1. orthorhombic Fe3Ga2Si4 (space group Cmcm): HSE06 formation energy 0.10 eV per atom
2. rhombohedral Hf3V2C2N3 (space group R3m): HSE06 (remark: doubtful: it includes the strain energy of another functional's geometry) formation energy -1.20 eV per atom
3. cubic TiFeNiAl (space group F-43m): HSE06 (remark: doubtful: it includes the strain energy of another functional's geometry) formation energy -0.41 eV per atom
4. Ti6In2O (space group Fm-3m): SCAN formation energy -0.88 eV per atom
5. orthorhombic BaCaZnP2 (space group Cmc21): PET-OMat-S (machine-learned potential) formation energy -0.98 eV per atom
6. Sc8AsP3S4 (space group R-3m): r²SCAN formation energy -1.97 eV per atom
7. rhombohedral Rb2PbSe2O8 (space group R-3m): HSE06 formation energy -1.24 eV per atom
8. orthorhombic Hf3Fe (space group Pnma): MS0 formation energy -0.08 eV per atom
9. tetragonal CsAuF4 (space group P4/mmm): r²SCAN formation energy -1.82 eV per atom
10. rhombohedral In2Al3N3P2 (space group R3m): r²SCAN formation energy -0.52 eV per atom
11. Sr2ZnO3 (space group P-3m1): RPA@r²SCAN (remark: doubtful: it includes the strain energy of another functional's geometry) formation energy -2.44 eV per atom
12. orthorhombic Fe5Co4Si3 (space group Imm2): PBEsol formation energy -0.42 eV per atom
13. orthorhombic Hf3Zr2MnGaSb2 (space group Amm2), ferromagnetic order: PBEsol formation energy -0.39 eV per atom
14. tetragonal Fr2AsOF5 (space group I4mm): HSE06 formation energy -2.41 eV per atom
15. monoclinic PdGaF6 (space group C2/m): LDA (remark: doubtful: it includes the strain energy of another functional's geometry) formation energy -1.98 eV per atom
16. tetragonal V5RhZn2 (space group P-4m2): MACE-MPA-0 (machine-learned potential) formation energy -0.12 eV per atom
17. orthorhombic AuBiOS (space group Cmme): PBEsol formation energy -0.68 eV per atom
18. trigonal ordered GeS0.4Se0.8Te0.8 (space group P3m1): r²SCAN+D3(BJ) formation energy -0.06 eV per atom
19. hexagonal ordered K0.5Rb0.5LaO2 (space group P-6m2): r²SCAN formation energy -2.90 eV per atom
20. VNi2Ga (space group P21/m): BEEF-vdW (remark: doubtful: it includes the strain energy of another functional's geometry) formation energy -0.24 eV per atom
21. rhombohedral Mn3CdO4 (space group R-3m): HSE06 (remark: doubtful: it includes the strain energy of another functional's geometry) formation energy -1.63 eV per atom
22. tetragonal Cr4N3 (space group I4/mmm): r²SCAN formation energy -0.48 eV per atom
23. monoclinic Ti2SnSe6 (space group C2/m): r²SCAN+rVV10 formation energy -0.98 eV per atom
24. monoclinic Hf2ZrS3Se3 (space group Cm): r²SCAN+D3(BJ) formation energy -1.72 eV per atom